Computed values

crystal & system & method & remark & boron partial atomic charge (IAO scheme, ground state) [e] \\
\hline
model structure 3 for the SiO$_2$-on-Si(001) system & added B atom (bonded to 3 Si at 1.95 to 2.01 Å; 1.1 Å into the Si from the interface) at a Si dangling bond (backed by three Si, a centre of the Pb family) with B in place of the Si (charge -1; spin moment 1 μB; 1.1 Å into the Si from the interface) in a stack & HSE & one small model of the interface & -0.82 \\